DFT results

formula  space group  case  functional  remark  defect formation energy [eV]
rhombohedral BaZn₂Al  #166  neutral antisite Al on the Zn sublattice (Al(Zn)), 32-atom cell, from the pure elements  vdW-DF-C09  doubtful: it includes the strain energy of another functional's geometry  -0.05